Within ωB97M-V/SMD//B3LYP-D4 with no outer waters, [Ce(C3H2O4)(OH)(H2O)6](aq) (dodecahedral, doublet, ligand bound by 1 carboxyl O; ligand, in any protonation state: malonate) is found to have a ligand carboxyl O–Ce Wiberg bond order of 0.46, a WBI of the Ce–O(hydroxide) bond of 0.81, a smallest WBI between Ce and a coordinated water molecule of 0.24 and a highest Wiberg bond index (WBI) between Ce and a coordinated water molecule of 0.27.